crystal, space group, theory, average hole effective mass [m_0]
Cu₃GaAl₁₀O₁₈, C2/m, "r²SCAN, averaged at 300 K, over all directions", 3.38